Calculations on FeCo3 [Immm] (transition: Curie) with r2SCAN linear response yield a linear-response Curie–Weiss temperature ΘCW of 2723 K and a magnon bandwidth from linear-response theory of 1445 meV.
With r2SCAN linear response, we obtain for LiPdGaF6 [P-31c, trigonal] (transition: Néel) a linear-response Curie–Weiss temperature ΘCW of -32 K, a magnon bandwidth from linear-response theory of 8 meV and a magnon velocity vm calculated by the linear-response method of 5.9 km/s.
With r2SCAN linear response, we obtain for Mn5Fe2S8 [P-42m, tetragonal] (transition: Curie) a linear-response Curie–Weiss temperature ΘCW of -1286 K.
With PBE+U linear response, we obtain for Sr2FeTiO6 [P4/mmm] (transition: Curie) a linear-response Curie–Weiss temperature ΘCW of 597 K, a magnon bandwidth from linear-response theory of 201 meV and a spin-wave stiffness D from linear response of 124 meV Å².
Calculations on Cs2NiF5 [P4/mmm, tetragonal] (transition: Néel) with r2SCAN linear response yield a linear-response Curie–Weiss temperature ΘCW of -307 K, a magnon bandwidth from linear-response theory of 208 meV and a magnon velocity vm calculated by the linear-response method of 129.5 km/s.
Calculations on manganese telluride (MnTe) [P4/nmm, tetragonal] (transition: Néel) with r2SCAN linear response yield a linear-response Curie–Weiss temperature ΘCW of -1832 K, a magnon bandwidth from linear-response theory of 114 meV and a magnon velocity vm calculated by the linear-response method of 34.6 km/s. Experimentally, MnTe (hexagonal, P63/mmc) has a Curie-Weiss temperature of -690 K (polycrystal, magnetic susceptibility).
Calculations on MgNi2WN4 [I4/mmm, tetragonal] with r2SCAN linear response yield a linear-response Curie–Weiss temperature ΘCW of -648 K.
Calculations on NiOsO4 [P2/c, monoclinic] (transition: Curie) with r2SCAN linear response yield a linear-response Curie–Weiss temperature ΘCW of -454 K and a magnon bandwidth from linear-response theory of 285 meV.
With r2SCAN linear response, we obtain for CsLiMnO3 [Pmma, orthorhombic] (transition: Néel) a linear-response Curie–Weiss temperature ΘCW of -448 K, a magnon bandwidth from linear-response theory of 87 meV and a magnon velocity vm calculated by the linear-response method of 32.8 km/s.
Calculations on KMnHO [Cc, monoclinic] (transition: Néel) with r2SCAN linear response yield a linear-response Curie–Weiss temperature ΘCW of -794 K, a magnon bandwidth from linear-response theory of 78 meV and a magnon velocity vm calculated by the linear-response method of 28.1 km/s.
Calculations on Cs2AgMoCl6 [Fm-3m, cubic] with r2SCAN linear response yield a linear-response Curie–Weiss temperature ΘCW of -19 K.
With r2SCAN linear response, we obtain for CsCoFeO4 [I-4] (transition: Curie) a linear-response Curie–Weiss temperature ΘCW of -2232 K and a magnon bandwidth from linear-response theory of 306 meV.
Calculations on Fe2MnGa [P4/mmm, tetragonal] (transition: Curie) with r2SCAN linear response yield a linear-response Curie–Weiss temperature ΘCW of 1113 K.
Calculations on AlRuO4 [I4_1md, tetragonal] (transition: Néel) with r2SCAN linear response yield a linear-response Curie–Weiss temperature ΘCW of -524 K.
Calculations on LaMnSiN3 [Cm] (transition: Néel) with r2SCAN linear response yield a linear-response Curie–Weiss temperature ΘCW of -1136 K, a magnon bandwidth from linear-response theory of 128 meV and a magnon velocity vm calculated by the linear-response method of 47.0 km/s.
Calculations on CaMnAs2 [Imm2, orthorhombic] with r2SCAN linear response yield a linear-response Curie–Weiss temperature ΘCW of -2763 K.
Calculations on HgMn4Te4 [I4/mmm, tetragonal] (transition: Néel) with r2SCAN linear response yield a linear-response Curie–Weiss temperature ΘCW of -1840 K, a magnon bandwidth from linear-response theory of 114 meV and a magnon velocity vm calculated by the linear-response method of 34.4 km/s.
Calculations on Mn2Co3NiGe2 [I-42d, tetragonal] (transition: Curie) with PBE linear response yield a linear-response Curie–Weiss temperature ΘCW of 859 K and a magnon bandwidth from linear-response theory of 650 meV.
Calculations on barium manganese arsenide (BaMn2As2) [I4/mmm, tetragonal] (transition: Néel) with PBE linear response yield a linear-response Curie–Weiss temperature ΘCW of -2877 K, a magnon bandwidth from linear-response theory of 144 meV and a magnon velocity vm calculated by the linear-response method of 52.7 km/s.
Calculations on Rb2Sr2Ir2O9 [P-3m1] (transition: Néel) with r2SCAN linear response yield a linear-response Curie–Weiss temperature ΘCW of -685 K.
Calculations on iron oxychloride (FeOCl) [Pmmn, orthorhombic] with r2SCAN linear response yield a linear-response Curie–Weiss temperature ΘCW of -686 K.
Calculations on BiOsO4 [C2/c] (transition: Néel) with r2SCAN linear response yield a linear-response Curie–Weiss temperature ΘCW of -552 K, a magnon bandwidth from linear-response theory of 146 meV and a magnon velocity vm calculated by the linear-response method of 63.9 km/s.
Calculations on MnFeBeB [Pmc2_1, orthorhombic] (transition: Curie) with PBE linear response yield a linear-response Curie–Weiss temperature ΘCW of 1608 K and a magnon bandwidth from linear-response theory of 710 meV.
Calculations on KFe2Se3 [Cmcm, orthorhombic] (transition: Néel) with r2SCAN linear response yield a linear-response Curie–Weiss temperature ΘCW of -1313 K, a magnon bandwidth from linear-response theory of 280 meV and a magnon velocity vm calculated by the linear-response method of 87.8 km/s.
Calculations on η-manganese(II) nitride [I4/mmm, tetragonal] (transition: Néel) with PBE linear response yield a linear-response Curie–Weiss temperature ΘCW of -965 K, a magnon bandwidth from linear-response theory of 316 meV and a magnon velocity vm calculated by the linear-response method of 60.3 km/s. In the lab, it shows a Curie-Weiss temperature of -1070 K.
Calculations on LiNi2FeO4 [I4/mmm, tetragonal] (transition: Néel) with r2SCAN linear response yield a linear-response Curie–Weiss temperature ΘCW of -467 K, a magnon bandwidth from linear-response theory of 200 meV and a magnon velocity vm calculated by the linear-response method of 40.7 km/s.
With PBE linear response, we obtain for MnRuAl [Cmmm, orthorhombic] (transition: Curie) a linear-response Curie–Weiss temperature ΘCW of -949 K and a magnon bandwidth from linear-response theory of 160 meV.
With PBE linear response, we obtain for Sc2Mn3Rh [R-3m, rhombohedral] (transition: Curie) a linear-response Curie–Weiss temperature ΘCW of -818 K.
With r2SCAN linear response, we obtain for RbFeTe2 [C2/c, monoclinic] a linear-response Curie–Weiss temperature ΘCW of -1623 K.
With r2SCAN linear response, we obtain for CoO [P42/mnm] (transition: Néel) a linear-response Curie–Weiss temperature ΘCW of -290 K. As measured, CoO (Fm-3m) has a Curie-Weiss temperature of -330 K (fcc magnetic ion lattice).
With r2SCAN linear response, we obtain for potassium hexachloromanganate(IV) (K2MnCl6) [Fm-3m, cubic] a linear-response Curie–Weiss temperature ΘCW of -28 K. In experiments on it, the Curie-Weiss temperature is -30 K (K2PtCl6 type, powder, fit 63 to 295 K, magnetic susceptibility).
Calculations on Fe5NiAs6 [C2/m, monoclinic] (transition: Néel) with PBE linear response yield a linear-response Curie–Weiss temperature ΘCW of 229 K.